DFT results

r²SCAN run on wurtzite GaN (space group P63mc), Be on Ga's site next to a vacancy of N, charge +2, Cs symmetry, local vibrational mode: the 5th highest of 5, in a phonon gap finished: mode kinetic energy fraction on N at 1.71 Å from the defect's Be = 0.32, fraction of the mode's kinetic energy localized on the defect's Be atom = 0.22, fraction of the mode's kinetic energy on an N atom 1.69 Å from the defect's Be (larger fraction of 2 such atoms) = 0.12, fractional contribution to the mode's kinetic energy from the smaller contributor of 2 nitrogen atoms 1.69 Å from the defect's beryllium = 0.09, angle between the c axis and the displacement of the defect Be atom = 14 degrees
r²SCAN run on rock salt-type AlN:In,Gd (8.33% In, 8.33% Gd, relative to all cations), zero stress, one Al40In4Gd4N48 special quasirandom structure (SQS) (remark: the same calculation in HSE06 missed its lab check; 4f levels left out) finished: calculated band-gap energy (counting any defect levels) = 3.1 eV
harmonic transition-state theory on RPBE//rev-vdW-DF2 run on elementary step MoO2Br2* → MoO2Br* + Br* on Al-covered Mo(110) with 14.3 preadsorbed Al atoms per nm², simulation cell of 1.12 nm² in the surface plane (remark: an adsorbed state may be short-lived; it may split as it lands; may be too fast, as any rise to the separated fragments isn't counted) finished: base-10 logarithm of the forward reaction rate constant in s⁻¹ at 200 °C = 10.3, base-10 logarithm of the forward reaction rate constant in s⁻¹ at 300 °C = 10.7, base-10 logarithm of the forward reaction rate constant in s⁻¹ at 400 °C = 11.0
r2SCAN on HSE06 geometries run on tetragonal SrTiO3, substitutional Cr impurity at the Ti site (Cr_Ti), charge 0, spin 1, about C1 symmetry, nucleus: O with 1 Cr at 1.81 Å, 1 Ti at 2.12 Å and 2 Sr at 2.63 to 2.67 Å, 1.81 Å from the atom with the most spin (remark: some of the distortion may be the host's own; in a test radical the isotropic part was over 25% off the all-electron value) finished: ¹⁷O isotropic hyperfine coupling constant = 1.28 MHz, ¹⁷O anisotropic hfi parameter (A∥ − a)/2 = -6.74 MHz